Compound; Case; Functional; Remark; ¹⁷O quadrupolar coupling constant C_Q [MHz]
underdense amorphous InGaZnO4 of density 4.75 g/cm³; "O atom (bonded to 2 In, 1 Ga and 1 Zn; 3.70 Å from the defect) at an O vacancy holding one H (charge -1; as H on metal; the missing O was bonded to 1 In, 1 Ga and 1 Zn; nearest metals Zn at 1.6 Å, Ga at 2.0 Å, In at 2.5 Å, Ga at 3.2 Å and Zn at 3.7 Å)"; LAK on r2SCAN geometries; "such values missed their lab check; a learned potential made the glass; metals trap two of the electrons, and in HSE06 such forms are almost never as stable as charge +1; the sign means little, as η is near 1"; -2.38